Calculated properties

## CsBaBi (Pnma), (001) surface
r2SCAN+rVV10 results
surface formation energy: 0.41 J/m2

## YKTe2 (R-3m), (0001)-oriented surface
r2SCAN+rVV10 results
surface formation energy: 0.52 J/m2

## AlMnCl6 (C2), (111)-oriented surface
r2SCAN+rVV10 results
surface formation energy: 0.19 J/m2

## GaNiSr2 (Amm2), (001)-oriented surface, without spin polarization
r²SCAN results
surface formation energy: 0.37 J/m2